LiCaGe2 [No. 62], crystal structure from r2SCAN, cell edges b, a, c in order of increasing length
functional: PBEsol
ballistic conductance per area (across the (111) plane): 0.323 ×10¹⁵ S/m²

gamma-Nb4N3 [No. 139], DFT-r2SCAN optimised crystal structure
functional: r2SCAN + SOC
ballistic conductance per area (across the (001) plane): 0.554 ×10¹⁵ S/m²
ballistic conductance per area (across the (100) plane): 0.749 ×10¹⁵ S/m²
ballistic conductance per area (across the (110) plane): 0.710 ×10¹⁵ S/m²
ballistic conductance per area (across the (101) plane): 0.746 ×10¹⁵ S/m²
ballistic conductance per area (across the (111) plane): 0.722 ×10¹⁵ S/m²

ZrCuGe [No. 62], crystal structure from r2SCAN, cell edges b, a, c in order of increasing length
functional: PBEsol
ballistic conductance per area (across the (111) plane): 0.357 ×10¹⁵ S/m²

L12 ScPd3 [Pm-3m], r2SCAN structure
functional: HSE06
ballistic conductance per area (across the (001) plane): 0.473 ×10¹⁵ S/m²
ballistic conductance per area (across the (110) plane): 0.500 ×10¹⁵ S/m²
ballistic conductance per area (across the (111) plane): 0.528 ×10¹⁵ S/m²